(100) AuSn2Sb2 surface (space group Aea2), 13.1 Å thin film by DFT-PBEsol => average nearest-neighbour interatomic distance 2.753 Å, vertical distance between the film's topmost and bottommost nuclei 12.01 Å, shortest interatomic contact 2.724 Å
(10-10) Mg5Au surface (space group R32), 9.3 Å thin film by DFT-PBE => average nearest-neighbour interatomic distance 2.815 Å, vertical distance between the film's topmost and bottommost nuclei 8.813 Å, shortest interatomic contact 2.682 Å
GeSb2SeTe3 (space group R3m), ultrathin sheet, 1-layer slab by rev-vdW-DF2 => average nearest-neighbour interatomic distance 2.947 Å, vertical distance between the top and bottom atoms 10.87 Å, a-axis length 4.180 Å
(010) Ta2O5 surface (space group Cmmm), 6.5 Å thin film by DFT-r2SCAN => average nearest-neighbour interatomic distance 1.927 Å, vertical distance between the film's topmost and bottommost nuclei 4.529 Å, shortest interatomic contact 1.881 Å
PbSnO2 (space group I-4m2), sheet, 2 layers by rVV10 => average nearest-neighbour interatomic distance 2.269 Å, vertical distance between the top and bottom atoms 7.551 Å, mean interlayer spacing ⟨d⟩ 5.069 Å
(11-20) SrAgCuSi surface (space group R3m), 4.2 Å thin film by DFT (LDA) => average nearest-neighbour interatomic distance 2.542 Å, vertical distance between the film's topmost and bottommost nuclei 2.502 Å, shortest interatomic contact 2.301 Å
(11-20) BaAgAs surface (space group P63/mmc), 6.8 Å thin film by DFT-r2SCAN => average nearest-neighbour interatomic distance 2.809 Å, vertical distance between the film's topmost and bottommost nuclei 4.798 Å, shortest interatomic contact 2.544 Å
(11-20) ordered Ba0.5Sr0.5O surface (space group R-3m), 3.8 Å thin film by DFT-PBE => average nearest-neighbour interatomic distance 2.340 Å, vertical distance between the film's topmost and bottommost nuclei 1.960 Å, shortest interatomic contact 2.320 Å
(11-20) AgRu surface (space group P-6m2), 4.0 Å thin film by DFT-PBEsol => average nearest-neighbour interatomic distance 2.532 Å, vertical distance between the film's topmost and bottommost nuclei 2.874 Å, shortest interatomic contact 2.251 Å
SiO2, (0001) thin film, about 7 Å thick, with sulfur in place of the outermost oxygen by DFT-PBE => average nearest-neighbour interatomic distance 1.678 Å, vertical distance between the top and bottom atoms 8.148 Å, dNN between a substituted site and the rest of the film 1.940 Å
(001) NaSi2 surface (space group P4132), 4.8 Å thin film by DFT-PBEsol => average nearest-neighbour interatomic distance 2.556 Å, vertical distance between the film's topmost and bottommost nuclei 4.177 Å, shortest interatomic contact 2.280 Å
(100) LaCu2Ge2 surface (space group I4/mmm), 8.5 Å thin film by DFT-PBE => average nearest-neighbour interatomic distance 2.589 Å, vertical distance between the film's topmost and bottommost nuclei 6.692 Å, shortest interatomic contact 2.423 Å
Sc2InN3 (space group Immm), (001) surface, 14.4 Å film by DFT-PBEsol => average nearest-neighbour interatomic distance 2.175 Å, vertical distance between the film's topmost and bottommost nuclei 12.84 Å, shortest interatomic contact 2.120 Å
(010) ordered AlP0.5Sb0.5 surface (space group Cm), 10.4 Å thin film by DFT-PBE => average nearest-neighbour interatomic distance 2.441 Å, vertical distance between the film's topmost and bottommost nuclei 9.098 Å, shortest interatomic contact 2.326 Å
layered LiMoO2 (space group R-3m), (11-20) surface, 5.5 Å film by DFT-PBEsol => average nearest-neighbour interatomic distance 1.957 Å, vertical distance between the film's topmost and bottommost nuclei 4.191 Å, shortest interatomic contact 1.897 Å
(11-20) LiAuSn surface (space group P63/mmc), 4.7 Å thin film by DFT-PBE => average nearest-neighbour interatomic distance 2.769 Å, vertical distance between the film's topmost and bottommost nuclei 2.809 Å, shortest interatomic contact 2.729 Å
InGaSSe (space group Cm), ultrathin sheet, 1-layer slab by r²SCAN+D3(BJ) => average nearest-neighbour interatomic distance 2.444 Å, vertical distance between the top and bottom atoms 5.171 Å, a-axis length 3.788 Å, b-axis lattice constant 19.75 Å
(100) TiTaGeSi3 surface (space group C2), 8.4 Å thin film by DFT-PBEsol => average nearest-neighbour interatomic distance 2.564 Å, vertical distance between the film's topmost and bottommost nuclei 6.834 Å, shortest interatomic contact 2.497 Å
TiSi, (010) film, about 10 Å thick, with Mo for the outermost Ti by DFT (LDA) => average nearest-neighbour interatomic distance 2.601 Å, vertical distance between the top and bottom atoms 8.228 Å, dNN between a substituted site and the rest of the film 2.601 Å
(0001) LiIn2 surface (space group P-3m1), 14.4 Å thin film by DFT-PBE => average nearest-neighbour interatomic distance 3.046 Å, vertical distance between the film's topmost and bottommost nuclei 12.20 Å, shortest interatomic contact 3.007 Å
(11-20) ordered ZnS0.5Se0.5 surface (space group R3m), 4.0 Å thin film by DFT-PBE => average nearest-neighbour interatomic distance 2.308 Å, vertical distance between the film's topmost and bottommost nuclei 2.507 Å, shortest interatomic contact 2.269 Å
AgAlO2 (space group Pna21), (010) surface, 10.3 Å film by DFT-r2SCAN => average nearest-neighbour interatomic distance 1.874 Å, vertical distance between the film's topmost and bottommost nuclei 9.393 Å, shortest interatomic contact 1.691 Å
(001) Zr2N surface (space group P42/mnm), 6.6 Å thin film by DFT-r2SCAN => average nearest-neighbour interatomic distance 2.142 Å, vertical distance between the film's topmost and bottommost nuclei 4.740 Å, shortest interatomic contact 2.043 Å
(001) cubic ZrN surface, 13.8 Å thin film by DFT-PBE => average nearest-neighbour interatomic distance 2.244 Å, vertical distance between the film's topmost and bottommost nuclei 11.61 Å, shortest interatomic contact 2.148 Å
(010) TiMoP2 surface (space group Imm2), 6.6 Å thin film by DFT-PBE => average nearest-neighbour interatomic distance 2.454 Å, vertical distance between the film's topmost and bottommost nuclei 5.379 Å, shortest interatomic contact 2.372 Å
(100) YTaO4 surface (space group P21), 10.2 Å thin film by DFT-PBEsol => average nearest-neighbour interatomic distance 2.000 Å, vertical distance between the film's topmost and bottommost nuclei 9.574 Å, shortest interatomic contact 1.845 Å
(11-20) ordered In0.5Ga0.5Sb surface (space group P3m1), 6.7 Å thin film by DFT-PBEsol => average nearest-neighbour interatomic distance 2.683 Å, vertical distance between the film's topmost and bottommost nuclei 5.097 Å, shortest interatomic contact 2.620 Å
(001) ZrVSi surface (space group P4/nmm), 14.5 Å thin film by DFT-PBE => average nearest-neighbour interatomic distance 2.599 Å, vertical distance between the film's topmost and bottommost nuclei 12.12 Å, shortest interatomic contact 2.530 Å
(010) TaNbWC3 surface (space group Imm2), 8.9 Å thin film by DFT-PBE => average nearest-neighbour interatomic distance 2.139 Å, vertical distance between the film's topmost and bottommost nuclei 6.856 Å, shortest interatomic contact 2.037 Å
(110) L10 NiPt surface, 11.5 Å thin film by DFT-PBE => average nearest-neighbour interatomic distance 2.607 Å, vertical distance between the film's topmost and bottommost nuclei 9.560 Å, shortest interatomic contact 2.576 Å
(010) BiSb surface (space group P21/m), 11.2 Å thin film by DFT-PBE => average nearest-neighbour interatomic distance 2.910 Å, vertical distance between the film's topmost and bottommost nuclei 8.960 Å, shortest interatomic contact 2.851 Å
(11-20) LiCrSSe surface (space group R3m), 7.2 Å thin film by DFT-PBE => average nearest-neighbour interatomic distance 2.370 Å, vertical distance between the film's topmost and bottommost nuclei 5.768 Å, shortest interatomic contact 2.281 Å